First-principles data

Crystal, Symmetry, Case, Functional, V/N [Å³ per atom]
FMnO, "P4̄2₁m, tetragonal", -, r2SCAN+U, 10.9
BiCoO₆Y, "P1̄, triclinic", -, r2SCAN+U+rVV10, 13.1
CoMgP₄W₂, "P3m1, trigonal", -, r2SCAN+rVV10, 14.5
Y3MgSn2, Immm, -, DFT-r2SCAN, 27.7
Al₅Ca₂F₁₉, "P2₁/m, monoclinic", -, DFT-r2SCAN, 11.2
As₃S₆Sc, "P1, triclinic", -, r2SCAN+rVV10, 24.6
BiO₇RuTa, "P1, triclinic", -, r2SCAN+rVV10, 12.5
Cd₃Fe₄Ga₄MnS₁₆, "P1, triclinic", -, DFT-r2SCAN, 22.4
O₆TeTl₂, "P2/c, monoclinic", -, r2SCAN+rVV10, 12.8
In₁₀S₁₄Sn, "Pm, monoclinic", -, r2SCAN+rVV10, 23.3
Zr7N8, P-1, -, DFT-r2SCAN, 12.7
Zn2Ti2O5, Pmn21, -, r2SCAN+U, 11.2
GeS₄Te, "Pbca, orthorhombic", -, r2SCAN+rVV10, 24.5
LuO₃V perovskite, -, -, DFT-r2SCAN, 10.9
BaCrMnO₆, "Pc, monoclinic", -, r2SCAN+U, 14.1
In2Ge2S3, I213, -, r2SCAN+rVV10, 28.5
Cd₂Ti, "P6/mmm, hexagonal", -, optB86b-vdW, 19.1
CScW, "Pmmn, orthorhombic", spin-paired calculation, DFT-r2SCAN, 14.5
TcMn2C, Pnma, -, DFT-r2SCAN, 11.2
Y4AgGa3, C2/m, -, DFT-r2SCAN, 24.2
V2CuSn, P42/mmc, -, DFT-r2SCAN, 15.5
Be₂C₂Co₄Mo₃W₃, "F4̄3m, cubic", -, DFT-PBEsol, 11.3
GaSb3O6, P-1, -, r2SCAN+rVV10, 16.0
YMo5, F-43m, -, DFT-r2SCAN, 17.9
Ga3CrTe6, P-31m, -, HSE06+D3, 28.4
Ni2Ga2O5, P2221, -, r2SCAN+U, 9.9
AlInNbSe₅, "P1, triclinic", -, r2SCAN+rVV10, 25.1
BiCrTi₅V, "Pmm2, orthorhombic", -, DFT-PBEsol, 16.1
F₄NiV, "I4/mmm, tetragonal", -, r2SCAN+U, 11.9
L21 InMnPd₂, -, -, DFT-r2SCAN, 16.2
Ag₂F₄Ni, "Pbam, orthorhombic", -, DFT-HSE06, 13.8
CP₂V₄, "P6̄2m, hexagonal", -, DFT-r2SCAN, 11.7